First-principles data

r2SCAN+D3(BJ) run on Sb3GaSeS3Te2 (Cm) finished: electron band mass = 0.30 m0
LAK run on GeO8Si2Sn (No. 143) finished: electron band mass = 0.56 m0
PBE+D3(BJ) run on F4Pb (No. 139), two-dimensional structure, number of layers: 3 finished: electron band mass = 0.84 m0
DFT-PBE run on Al3Ga2InP6 (No. 8) finished: electron band mass = 0.16 m0
revPBE run on O6Sr2TeZn (No. 225) finished: electron band mass = 0.25 m0
PBE+D3(BJ) run on H4MgCdO4 (C2/m) finished: electron band mass = 0.37 m0
r2SCAN+D3(BJ) run on Sb2Se2Te (R-3m), sheet, 2 layers (remark: doubtful: the k-points may have missed a band edge, or a crossing of bands) finished: electron band mass = 0.11 m0
PBEsol+U run on Ca2O6SnTi (No. 87) finished: electron band mass = 0.63 m0
r2SCAN+D3(BJ) run on BiInS3 (No. 8) finished: electron band mass = 0.83 m0
DFT (LDA) run on Hf2S6Sn (No. 12), two-dimensional structure, 1-layer finished: electron band mass = 0.46 m0
rev-vdW-DF2 run on WMoTe4 (Pmma) (remark: doubtful) finished: electron band mass = 0.49 m0
DFT (LDA) run on Al5Ga2InSe5Te3 (No. 6) (remark: doubtful) finished: electron band mass = 0.20 m0
DFT-PBE run on Hf3S7SeZr, two-dimensional structure (remark: doubtful) finished: electron band mass = 0.45 m0
DFT-r2SCAN run on Cd2Sn3O8 (C2/m) finished: electron band mass = 0.24 m0
r2SCAN+rVV10 run on 2H-Te2W (No. 194), two-dimensional structure, number of layers: 4 (remark: doubtful) finished: electron band mass = 0.44 m0
DFT-r2SCAN run on NbO4Y (No. 13) finished: electron band mass = 1.99 m0
DFT-r2SCAN run on PtS2 (P-3m1), sheet, 3 layers finished: electron band mass = 0.38 m0
DFT-PBE run on HgMg2Te4Zn (No. 5) finished: electron band mass = 0.11 m0
PBE+D3(BJ) run on GeSSe3Sn (No. 8), two-dimensional structure, number of layers: 2 (remark: doubtful) finished: electron band mass = 0.31 m0
rev-vdW-DF2 run on ordered Ge1.5Sn1.5N4 (No. 174) finished: electron band mass = 0.16 m0
DFT-PBE run on BrINa2O6 (No. 4) (remark: doubtful) finished: electron band mass = 2.40 m0
PBE+D3(BJ) run on ZrTiN2Cl2 (Pmm2), sheet, 2 layers finished: electron band mass = 0.33 m0
rVV10 run on Th2Se3S3 (Pm) finished: electron band mass = 0.52 m0
DFT-PBE run on Li2NbO6Ta (No. 225) finished: electron band mass = 0.41 m0
DFT-r2SCAN run on Sc2GeSiO7 (Cm) finished: electron band mass = 2.17 m0
DFT-r2SCAN run on AlAs3Ga4P2 (No. 160) (remark: doubtful) finished: electron band mass = 0.13 m0
r2SCAN+D3(BJ) run on 1T-HfS2 finished: electron band mass = 0.61 m0
PBE+D3(BJ) run on AlGa3F12 (Im-3m) finished: electron band mass = 0.48 m0
PBE+D3 run on BiSSb3Se4Te (No. 8) (remark: doubtful: the gap is so narrow that the bands may be inverted) finished: electron band mass = 0.14 m0
DFT-r2SCAN run on HfSSe (No. 156) finished: electron band mass = 0.54 m0
DFT-r2SCAN run on AlGa5Sb6 (No. 8) (remark: doubtful: the gap is so narrow that the bands may be inverted) finished: electron band mass = 0.02 m0
PBE+D3(BJ) run on red HgI2, two-dimensional structure, 1-layer finished: electron band mass = 0.45 m0